Computed values

Compound; Space group; Case; Method; Remark; Heat of formation [eV per atom]; experiment
W3AlC2; P63/mmc; -; PET-OMat-S (machine-learned potential); -; 0.07; -
SrBiMnO4; C2; -; PBE+U; -; -2.14; -
Au5Pd; R32; -; MACE-MPA-0 (machine-learned potential); -; -0.04; -
BiSbSeTe2; C2/m; C2/m order with 56% unlike pairs; LAK; doubtful: it includes the strain energy of another functional's geometry; -0.11; -
CuIn3As2Se2; P-4m2; -; r2SCAN meta-GGA; -; -0.47; -
Au3La; Fm-3m; -; WC; -; -0.64; -
CaB6; Pm-3m; -; PET-MAD-S 1.6 (machine-learned potential); -; -0.49; formation enthalpy = -28.6 kcal/mol (298 K)
LaFeB2; P41; -; DFT (PBE); -; -0.12; -
rock salt PbSe; -; -; PET-OMAD-S (machine-learned potential); -; -0.53; formation enthalpy = -102.9 kJ/mol (298 K)
Sr2HfTiO6; C2/m; -; DFT (PBEsol); -; -3.39; -
In2PSb; R3m; -; PBEsol+D3(BJ); doubtful: it includes the strain energy of another functional's geometry; -0.01; -
MoReC2S2; P2/m; -; r²SCAN+rVV10; doubtful: it includes the strain energy of another functional's geometry; 0.48; -
ReC2; P63/mmc; -; DFT (PBEsol); -; 1.36; -
TiMoC; P3m1; -; DFT (PBE); -; -0.49; -
Mn2PI; R-3m; -; DFT (PBEsol); doubtful: it includes the strain energy of another functional's geometry; -0.15; -
La3AgGeS7; P63; -; r2SCAN meta-GGA; -; -1.78; -
Al4Te2SeS; P3m1; -; PBE+D3(BJ); -; -0.48; -
Co3NiSiGe; P3m1; -; DFT-LDA; doubtful: it includes the strain energy of another functional's geometry; -0.40; -
Cd5HgS3Se3; P3m1; -; DFT (PBEsol); -; -0.53; -
PbCdTe2; R-3m; -; rSCAN; doubtful: it includes the strain energy of another functional's geometry; -0.44; -
PtCdSeTe; P4/mmm; -; DFT-LDA; doubtful: it includes the strain energy of another functional's geometry; -0.17; -
Ti2W2Co5Ni; P4/mmm; -; SevenNet-0 (machine-learned potential); -; -0.14; -
BaSrZrHfO6; F-43m; -; SCAN; doubtful: it includes the strain energy of another functional's geometry; -3.70; -
Co2IrSi6; I4/mmm; -; DFT (PBE); -; -0.47; -
Zr3TiO8; Pmm2; -; rSCAN; doubtful: it includes the strain energy of another functional's geometry; -3.62; -
K4P3; Cmcm; -; PBE+D3(BJ); doubtful: it includes the strain energy of another functional's geometry; -0.42; -
CaFe2O4; P-1; -; DFT (PBE); not the ground state; -1.69; CaFe2O4 (Pnma): formation enthalpy = -363.37 kcal/mol, or -2.251 eV/atom (298 K)
Sb3Al3PAs5; P3m1; -; DFT-LDA; -; -0.04; -
MgFeO2; R-3m; -; DFT (PBEsol); -; -1.81; -
Pb2HfTiO6; P4mm; -; DFT (PBE); -; -2.39; -
TaMoS2Se2; P3m1; -; vdW-DF2; doubtful: it includes the strain energy of another functional's geometry; -0.74; -
TaTiWC3; I4mm; -; PET-OMat-S (machine-learned potential); -; -0.49; -